Calculated properties

Calculations on CaSi2 (space group I41/amd) with r²SCAN yield a field gradient Vzz (Ca) of -0.32 ×10²¹ V/m², a field gradient's asymmetry (Ca) of 0.00, a quadrupole coupling size (Ca) of 0.318 MHz, a highest NQR line (Ca) of 0.068 MHz, a field gradient Vzz (Si) of 3.15 ×10²¹ V/m² and a field gradient's asymmetry (Si) of 0.74.

With r²SCAN, we obtain for Ca2NiPd2 (space group Immm) a mean Bader basin volume (Ca) of 14.1 Å³, a mean Bader basin volume (Ni) of 20.5 Å³ and a mean Bader basin volume (Pd) of 25.7 Å³.